At the rev-vdW-DF2 level, an ordered monolayer of the carboxylic acid C8H8O2 (R-COOH → RCOO* + H*, R = benzyl, H* on a surface anion) on bare rutile TiO2(110) (3.49 molecules per nm², 2 per cell) (remark: this kind of calculation missed its lab check; sensitive to the slab's thickness) shows a monolayer thickness (from the uncoated surface's top atom to the molecules', not counting H) of 5.4 Å. At the r2SCAN level, Ge substituting for Ga at the As core of a 90° Shockley partial in cubic GaAs in F-43m, cubic (Burgers vector 1/6⟨112⟩, line along ⟨110⟩, glide plane (111), core structure: glide set, with the double-period reconstruction, one defect per 16.0 Å of line) shows a distance from Ge to its nearest atom (at the core, charge -1) of 2.41 Å, a Löwdin charge of Ge (at the core, charge -1) of 0.20 e, a distance of its best site from the core's centre (charge -1) of 0.6 Å and an excess Voronoi volume of its best site in the clean core (charge -1) of 3.0 %. According to PBEsol, the band of the rock of CH3 bonded to N (mixed with the rock of CH3 bonded to C; rock of CH2 bonded to C and N; the higher in wavenumber of 2 such; one mode per cell) at the reacting site after the step (O)2Hf(NEtMe)2* + H2O → (O)2Hf(NEtMe)(OH)* + HNEtMe (earlier: Hf(NEtMe)4 binds at O-H and loses NEtMe as HNEtMe, then the grafted group loses NEtMe as HNEtMe to another O-H) on a-SiO2 with 4.1 surface OH sites per nm² (supercell cross-section 1.5 nm²) (remark: not checked against measurements; one small patch, and a learned potential made the glass; the product may have lower forms; rough, from few k-points) has an infrared intensity (per cell, summed over both in-plane directions) of 21 km/mol. According to r2SCAN, an O atom (bonded to 1 Ga and 3 Zn; 3.44 Å from the defect) at an O vacancy holding one H (charge +1; as H on metal; the missing O was bonded to 4 Zn; nearest metals Zn at 1.7 Å, Zn at 2.0 Å, Zn at 2.2 Å, Zn at 2.7 Å and Zn at 3.2 Å) in amorphous gallium-zinc oxide (1:2 Ga:Zn) (remark: such values missed their lab check; a learned potential made the glass) has a quadrupole coupling C_Q of ¹⁷O of 2.42 MHz and a field-gradient asymmetry η of 0.79. At the harmonic transition-state theory on RPBE//rev-vdW-DF2 level, the reaction MoO2(acac)2* + O* → MoO2(CH3C(O)CHC(CH2)O)(acac)* + OH* on Mo(111) (acac: acetylacetonate) shows a log10 of the forward rate constant in s⁻¹ (200 °C, per site at unit coverages) of 5.6, a log10 of the forward rate constant in s⁻¹ (300 °C, per site at unit coverages) of 6.9, a log10 of the forward rate constant in s⁻¹ (400 °C, per site at unit coverages) of 7.8 and a log10 of the backward rate constant in s⁻¹ (300 °C, per site at unit coverages) of 6.2. According to HSE06, monoclinic (P21/c) ZrO2 with La on 6.25% of the cation sites and Cl on 3.12% of the anion sites (stress-free, one quasi-random Zr30La2O62Cl2 cell) (remark: not checked against measurements) has a shortest edge of the pseudocubic cell of 5.193 Å, a middle edge of the pseudocubic cell of 5.298 Å and a longest edge of the pseudocubic cell of 5.322 Å. At the optB88-vdW//rev-vdW-DF2 level, the surface reaction HCN_ad → CH_ad + N_ad on Si-terminated NbSi2(10-12) in the presence of 3.9 coadsorbed Cl per nm² (cell cross-section 1.53 nm^2) (remark: the same calculation in rev-vdW-DF2 missed its lab check on clean surfaces' barriers; the barrier may be far too high, as the path may not begin at the reactant's lowest pose) shows an activation barrier from the adsorbed reactant of 1.18 eV, a reverse activation barrier from the separately adsorbed products of 2.24 eV and an energy of the transition state less that on the clean surface, both relative to the gas of 0.25 eV. At the r2SCAN level, o-Hf0.5Zr0.5O2 (Pca2₁, polar) with 1.56% of O sites vacant and uncompensated (ε = +2% (biaxial), (111) film, Hf16Zr16O63 SQS supercell, uniform P reversal, spacer and polar layers trading places) (remark: the same calculation in r2SCAN+rVV10 missed its lab check; another path to the same state is lower; real films switch at far lower fields) shows an intrinsic coercive field from the path's steepest slope (forward) of 11.6 MV/cm and an intrinsic coercive field from the path's steepest slope (backward) of 11.8 MV/cm. At the r2SCAN level, NaCl-type ZnO with 4.17% Na and 4.17% In substitution on the cation sublattice (stress-free, Zn44Na2In2O48 SQS supercell, one configuration) (remark: the same calculation in r2SCAN+rVV10 missed its lab check) shows an energy relative to the wurtzite phase of 158.6 meV per formula unit. According to HSE06, F_ad on free-standing 1L 2H-WSe2 at ε_biax = −2% (remark: not checked against measurements) has a formation energy when neutral (from F2 gas) of -0.39 eV. According to harmonic transition-state theory on RPBE//rev-vdW-DF2, SiHI3* → SiI3* + H* on the Ni/Si-terminated NiSi(010) surface (lattice parameters b < a < c) (remark: an adsorbate has partly split; no saddle was found on the path; a reactant or product has no intact minimum) has a log10 of the backward rate constant in s⁻¹ (300 °C, per site at unit coverages) of 11.6. At the LAK on r²SCAN geometries level, an H atom (neighbours Ga at 1.63 Å (which has 4 O), Ga at 2.00 Å (5 O); nearest O at 2.41 and 2.53 Å) at an O vacancy with one H 4.0 Å away (charge 0; as H on metal; the missing O was bonded to 2 In and 2 Ga; the metals nearest to the vacant site are In at 1.7 Å, Zn at 1.8 Å, Ga at 2.2 Å, Ga at 3.2 Å and Ga at 3.6 Å) in amorphous indium gallium zinc oxide with an atomic ratio of In:Ga:Zn = 2:3:1 (remark: not checked against measurements; a learned potential made the glass; it may ionize in a larger cell; this form is never the stable one in HSE06) shows an isotropic ¹H hyperfine coupling of 26.7 MHz, a principal ¹H hyperfine value (smallest in size) of 25.6 MHz, a principal ¹H hyperfine value (middle in size) of 26.0 MHz and a principal ¹H hyperfine value (largest in size) of 28.5 MHz.